DFT results

According to DFT-r2SCAN, the tetragonal Rh$_2$MgSc$_3$ (001) surface (P4/mmm, no. 123) (outermost layer Sc, subsurface Rh and, on the other side, outermost layer Mg, subsurface Sc) has a mean surface energy of 0.99 J/m² and a mean tensile surface stress averaged over directions of 1.0 N/m. According to DFT-r2SCAN, the triclinic Sc$_5$Cu$_5$O$_{13}$ (211) surface (P1, no. 1) (outermost layer O, subsurface O and 2 O and, on the other side, outermost layer O, subsurface 3 O) has a mean surface energy of 0.90 J/m² and a mean tensile surface stress averaged over directions of 1.6 N/m. At the r²SCAN+rVV10 level, the (152) surface of CdZn4Te4Se (Imm2) (ending in CdSe over Zn4Te4 and, on the other side, ending in Zn4Te4 over CdSe) shows a mean surface energy of 0.45 J/m² and a mean tensile surface stress averaged over directions of 0.3 N/m. At the DFT-r2SCAN level, the orthorhombic AlY$_2$ (100) surface (Pnma, no. 62) (outermost layer half a layer of Y, subsurface Y and, on the other side, outermost layer half a layer of Y, subsurface Y and Al) shows a mean surface energy of 1.24 J/m² and a mean tensile surface stress averaged over directions of 1.0 N/m.